{"compound": "tetragonal PtCo2V", "space_group": "No. 123", "method": "DFT-r2SCAN", "remark": "doubtful", "magnetic moment [μB/atom]": 0.21}
{"compound": "rhombohedral AlAuAg2Sc4", "space_group": "No. 166", "method": "vdW-DF3-opt2", "formation energy [eV per atom]": -0.50}
{"compound": "cubic Cs3AsF6", "space_group": "No. 225", "method": "DFT-HSE06", "calculated lowest direct bandgap [eV]": 5.716}
{"compound": "monoclinic Sn5SSe4", "space_group": "No. 12", "method": "SevenNet-0 (machine-learned potential)", "frequency of the lowest Γ-point optical mode (negative values denote imaginary frequencies) [1/cm]": -63.40}
{"compound": "tetragonal SnNbTiHf", "space_group": "No. 99", "method": "DFT (LDA)", "density of states N(E) averaged over approximately EF ± 0.2 eV [states/eV per atom]": 0.695, "average vF [10⁵ m/s]": 3.758}
{"compound": "orthorhombic Co2MoTi3Si3", "space_group": "No. 38", "system": "-1% biaxial strain in the (001) plane", "method": "DFT-r2SCAN", "lattice constant a [angstrom]": 3.412, "cell parameter along the b axis [angstrom]": 10.66, "c [angstrom]": 6.587, "mass per unit volume [g cm⁻³]": 6.124, "average nearest-neighbor distance ⟨dNN⟩ [angstrom]": 2.399, "shortest Co nearest-neighbour distance [angstrom]": 2.262}
{"compound": "tetragonal AlNaGeSe4", "space_group": "No. 82", "system": "on the lattice of AgAlGeSe4", "method": "DFT-PBEsol", "Hill-averaged shear modulus GH [GPa]": 9.27, "Young's modulus E in the Hill approximation [GPa]": 25.66, "elastic stiffness constant C11 [GPa]": 45.30, "elastic stiffness constant C12 [GPa]": 26.66, "elastic stiffness constant C13 [GPa]": 35.78}
{"compound": "Pb4SnSe3Te2", "space_group": "I4mm", "system": "+1% biaxial strain in the (001) plane", "method": "DFT-PBEsol", "V/N [Å3/atom]": 30.7}
{"compound": "trigonal In2Au2Cu", "space_group": "No. 164", "method": "DFT-PBEsol", "V/N [Å3/atom]": 19.4}
{"compound": "C6I6", "space_group": "P21/c", "system": "-1.5% biaxial strain in the (001) plane", "method": "HSE06+D3", "longest I–X distance (X = first-shell neighbor) [angstrom]": 2.092}
{"compound": "rhombohedral Lu2NO", "space_group": "No. 166", "method": "DFT-r2SCAN", "calculated electronic band gap [eV]": 0.00}
{"compound": "PbSnSeTe", "space_group": "P63mc", "method": "DFT (LDA)", "hole conductivity effective mass (directional harmonic mean) [m_e]": 0.322}
{"compound": "tetragonal Au4HfMg3", "space_group": "No. 123", "method": "DFT-HSE06", "calculated electronic band gap [eV]": 0.00}
{"compound": "akimotoite (MgSiO3)", "system": "-4.5% uniaxial strain along [1-100], other dimensions held", "observed": "unstrained MgSiO3 (enstatite, Pbca): band gap = 8.8 eV (300 K, normal-incidence specular reflectance)", "method": "DFT-HSE06", "calculated electronic band gap [eV]": 8.68}
{"compound": "C6H7N3O3", "space_group": "P21/c", "system": "-0.8% biaxial strain in the (001) plane", "method": "N12", "remark": "doubtful", "electron effective mass [m_e]": 4.21}
{"compound": "orthorhombic Al6Fe5", "space_group": "No. 71", "system": "+0.5% biaxial strain in the (010) plane", "method": "DFT-r2SCAN", "density of states N(E) averaged over approximately EF ± 0.4 eV [states/eV per atom]": 0.669, "degree of spin polarisation around EF [%]": -40.04, "largest local spin magnetic moment μ_spin [μB]": 2.180}
{"compound": "orthorhombic RhIrV3", "space_group": "No. 65", "method": "optPBE-vdW", "density of states N(E) averaged over approximately EF ± 0.4 eV [states/eV per atom]": 1.048}
{"compound": "Hf2CoAl4", "space_group": "Cm", "method": "PET-OMat-S (machine-learned potential)", "frequency of the lowest Γ-point optical mode (negative values denote imaginary frequencies) [1/cm]": 54.64}
{"compound": "tetragonal SnHgCuAgS4", "space_group": "No. 82", "method": "CAM-B3LYP", "calculated lowest direct bandgap [eV]": 3.267}
{"compound": "tetragonal Sc2SnTe4", "space_group": "No. 119", "method": "SevenNet-l3i5 (machine-learned potential)", "remark": "doubtful: it includes the strain energy of another functional's geometry", "formation energy [eV per atom]": -0.85}
{"compound": "cubic IrKCs2O6", "space_group": "No. 225", "method": "DFT-PBEsol", "V/N [Å3/atom]": 17.8}
{"compound": "monoclinic ZrHfS3Se", "space_group": "No. 6", "method": "SevenNet-0+D3(BJ) (machine-learned potential)", "formation energy [eV per atom]": -1.58}
{"compound": "TiPt2S5Se", "space_group": "P3m1", "system": "+2% biaxial strain in the (0001) plane", "method": "r2SCAN+D3(BJ)", "relative change in the (0001) interplanar spacing [%]": -2.699}
{"compound": "trigonal Mn2CaSb2", "space_group": "No. 164", "method": "WC", "remark": "not the ground state; doubtful", "V/N [Å3/atom]": 25.1}